With r2SCAN+U shifted to the HSE06 gap, we obtain for CaMg30NiO32 (P4/mmm) a refractive index extrapolated to infinite wavelength of 1.70, an electronic dielectric constant of 2.88, a refractive index at 589 nm of 1.71, a zero-frequency electronic birefringence Δn(0) of 0.001, a refractive-index anisotropy at 589 nm of 0.001 and an Abbe value of 66.